Computed values

compound, system, theory, remark, result
polycrystalline C11b MoSi2 interconnect line with a 1 nm nonconducting liner, "trench twice as deep as wide, 295 K, diffuse walls, grain length three times the conductor's width", r2SCAN + a Boltzmann-Landauer line model, not checked against measurements; some of the line model's inputs missed their lab checks; the grain boundaries' resistance may depend on the cell; the grain boundaries' resistance may not be converged, R/L (w_trench = 12 nm) 7000 Ω/μm
a polycrystalline CsCl-type RhAl interconnect line with no liner, "trench twice as deep as wide, 295 K, diffuse walls, grains as long as the conductor is wide", r2SCAN + a Boltzmann-Landauer line model, not checked against measurements; some of the line model's inputs missed their lab checks; the grain boundaries' resistance may not be converged, R/L (w_trench = 8 nm) 5720 Ω/μm; R/L (w_trench = 10 nm) 2980 Ω/μm; R/L (w_trench = 15 nm) 921 Ω/μm; R/L (w_trench = 20 nm) 403 Ω/μm; R/L (w_trench = 50 nm) 31.0 Ω/μm
polycrystalline IrAl (CsCl structure) interconnect line with a 1 nm insulating liner, "trench twice as deep as wide, 295 K, diffuse walls, grain length a third of the conductor's width", LAK + a Boltzmann-Landauer line model, not checked against measurements; some of the line model's inputs missed their lab checks; the grain boundaries' resistance may not be converged, R/L (w_trench = 12 nm) 14400 Ω/μm